Compound & Symmetry & Case & Functional & Result \\
\hline
orthorhombic mercury zinc selenide Hg3ZnSe4 & Amm2 & (100) plane strained biaxially by +1.5%, remaining dimensions unchanged & DFT (PBEsol) & energy relative to the unstrained cell 4.234 meV/atom; mean in-plane stress, positive in tension 1.739 GPa \\
trigonal AlGaPSb & P3m1 & +2.25% [0001]/[11-20] shear strain & DFT (r2SCAN) & energy relative to the unstrained cell 1.222 meV/atom; shear stress 0.705 GPa \\